DFT results

Within HSE06, rhombohedral ordered PbTe0.5S0.5 (R-3m, rhombohedral) is found to have a theoretical minimum direct band gap of 0.99 eV and a theoretical band gap with SOC of 0.27 eV.